compound; space group; case; theory; remark; result
MoP; P-6m2; free-standing 0.48 nm thick (0001) film, 3 atomic layers, both faces P-terminated, 300 K, current along [1-100]; RPBE on rescaled r2SCAN geometries; "not checked against measurements; a lower magnetic state may have been missed"; "width-normalized ballistic conductance at ΔEF = -0.2 eV 8.02 G₀/nm; width-normalized ballistic conductance at ΔEF = -0.1 eV 7.69 G₀/nm; width-normalized ballistic conductance at ΔEF = +0.1 eV 7.88 G₀/nm; width-normalized ballistic conductance at ΔEF = +0.2 eV 8.00 G₀/nm"
Ru; P63/mmc; substrate-free layer, 1.17 nm thick, parallel to the (10-10) plane, 10 atomic layers thick, both surfaces Ru-terminated and cut 0.78 Å above the subsurface layer, ordered N overlayer of 8.7 atoms nm⁻² on top, T = 300 K, current in the [0001] direction; PBEsol on rescaled r2SCAN geometries; "not checked against measurements; functionals differ widely on its moments"; "ballistic conductance per unit width 13.6 G₀/nm; Sharvin conductance per unit area 0.902 ×10¹⁵ S/m²; Sharvin conductance per unit area relative to the bulk value 0.533; CRTA conductivity divided by the bulk value at identical τ 0.258; majority-spin ballistic conductance fraction G_maj/(G_maj + G_min) 53 %; ballistic conductance normalized to the clean-film value in the same crystallographic direction 0.789"
Ir; Fm-3m; substrate-free layer, 1.11 nm thick, parallel to the (111) plane, 5-atomic-layer slab, ordered Cl adsorption on the top side at a coverage of 7.8 × 10¹⁴ atoms/cm², conduction along [1-21] at 300 K; PBEsol + non-self-consistent spin-orbit coupling on rescaled r2SCAN geometries; "not checked against measurements; the adsorbed atoms are so close that they probably repel and overlap"; "width-normalized ballistic conductance at ΔEF = -0.2 eV 20.7 G₀/nm; width-normalized ballistic conductance at ΔEF = -0.1 eV 21.0 G₀/nm; width-normalized ballistic conductance at ΔEF = +0.1 eV 19.9 G₀/nm; width-normalized ballistic conductance at ΔEF = +0.2 eV 19.4 G₀/nm"
Mo; Im-3m; substrate-free layer, 1.42 nm thick, parallel to the (100) plane, d = 9 ML, current parallel to [011], T = 300 K; PBEsol on rescaled r2SCAN geometries; not checked against measurements; "width-normalized ballistic conductance at ΔEF = -0.2 eV 16.9 G₀/nm; width-normalized ballistic conductance at ΔEF = -0.1 eV 16.6 G₀/nm; width-normalized ballistic conductance at ΔEF = +0.1 eV 18.7 G₀/nm; width-normalized ballistic conductance at ΔEF = +0.2 eV 17.9 G₀/nm"
Cu; Fm-3m; substrate-free layer, 3.1 nm thick, parallel to the (111) plane, 15-atomic-layer slab, ordered H adsorption on the top side at a coverage of 9 × 10¹⁴ atoms/cm², conduction along [10-1] at 300 K; r²SCAN; not checked against measurements; "ballistic conductance per unit width 32.6 G₀/nm; Sharvin conductance per unit area 0.817 ×10¹⁵ S/m²; Sharvin conductance per unit area relative to the bulk value 0.695; CRTA conductivity divided by the bulk value at identical τ 0.524; ballistic conductance normalized to the clean-film value in the same crystallographic direction 0.700"
TaAs; I41md; free-standing 1.8 nm thick (112) film, 16 atomic layers, unlike faces with the top one Ta-terminated, 300 K, current along [1-10]; RPBE on rescaled r2SCAN geometries; "not checked against measurements; functionals differ widely on its moments"; "ballistic conductance per unit width 2.85 G₀/nm; Sharvin conductance per unit area 0.121 ×10¹⁵ S/m²; Sharvin conductance per unit area relative to the bulk value 2.79; CRTA conductivity divided by the bulk value at identical τ 0.851; majority-spin ballistic conductance fraction G_maj/(G_maj + G_min) 42 %"
CoSi; P213; substrate-free layer, 0.66 nm thick, parallel to the (100) plane, 12 at. layers, each face Co/Si-term. and cut 0.87 Å above next Co/Si layer, ordered N(ads) on top face, 5.2 at./nm², T = 300 K, I ∥ higher-conductance in-plane <100>; RPBE on rescaled r2SCAN geometries; "not checked against measurements; functionals differ widely on its moments; very sensitive to the Fermi level"; "ballistic conductance per unit width 2.06 G₀/nm; Sharvin conductance per unit area 0.239 ×10¹⁵ S/m²; Sharvin conductance per unit area relative to the bulk value 3.17; CRTA conductivity divided by the bulk value at identical τ 2.40; majority-spin ballistic conductance fraction G_maj/(G_maj + G_min) 43 %; ballistic conductance normalized to the clean-film value in the same crystallographic direction 0.831"
MoSi2; I4/mmm; substrate-free layer, 0.59 nm thick, parallel to the (101) plane, slab of 6 atomic planes cleaved to leave Si 0.99 Å above the underlying Mo plane on each face, conduction along [010] at 300 K; PBEsol on rescaled r2SCAN geometries; not checked against measurements; "ballistic conductance per unit width 5.13 G₀/nm; Sharvin conductance per unit area 0.672 ×10¹⁵ S/m²; Sharvin conductance per unit area relative to the bulk value 5.71; CRTA conductivity divided by the bulk value at identical τ 4.09"
TiSi; Pnma; substrate-free layer, 0.91 nm thick, parallel to the (010) plane, d = 5 ML, current parallel to [001], T = 300 K; r²SCAN; "not checked against measurements; very sensitive to the Fermi level"; "width-normalized ballistic conductance at ΔEF = -0.2 eV 3.30 G₀/nm; width-normalized ballistic conductance at ΔEF = -0.1 eV 2.83 G₀/nm; width-normalized ballistic conductance at ΔEF = +0.1 eV 3.93 G₀/nm; width-normalized ballistic conductance at ΔEF = +0.2 eV 5.76 G₀/nm"
Os; P63/mmc; free-standing 1.9 nm thick (10-10) film, 16 atomic layers, both faces Os-terminated and cut 0.79 Å above the next layer, 300 K, current along [1-210]; r²SCAN; "not checked against measurements; magnetic here, unlike the bulk, perhaps spuriously; functionals differ widely on its moments"; "ballistic conductance per unit width 29.3 G₀/nm; Sharvin conductance per unit area 1.20 ×10¹⁵ S/m²; Sharvin conductance per unit area relative to the bulk value 1.02; CRTA conductivity divided by the bulk value at identical τ 0.846; majority-spin ballistic conductance fraction G_maj/(G_maj + G_min) 51 %"
WSi2; I4/mmm; substrate-free layer, 0.68 nm thick, parallel to the (110) plane, 3-atomic-layer slab, ordered N adsorption on the top side at a coverage of 5.6 × 10¹⁴ atoms/cm², conduction along [1-1-1] at 300 K; r²SCAN; not checked against measurements; "ballistic conductance per unit width 6.21 G₀/nm; Sharvin conductance per unit area 0.706 ×10¹⁵ S/m²; Sharvin conductance per unit area relative to the bulk value 4.63; CRTA conductivity divided by the bulk value at identical τ 2.17; ballistic conductance normalized to the clean-film value in the same crystallographic direction 0.875"
Mo3Si; Pm-3n; substrate-free layer, 0.46 nm thick, parallel to the (111) plane, 7 atomic layers thick, Si-terminated top and bottom, current in the [10-1] direction at 300 K; PBEsol + non-self-consistent spin-orbit coupling on rescaled r2SCAN geometries; not checked against measurements; "ballistic conductance per unit width 1.74 G₀/nm; Sharvin conductance per unit area 0.295 ×10¹⁵ S/m²; Sharvin conductance per unit area relative to the bulk value 0.387; CRTA conductivity divided by the bulk value at identical τ 0.0929"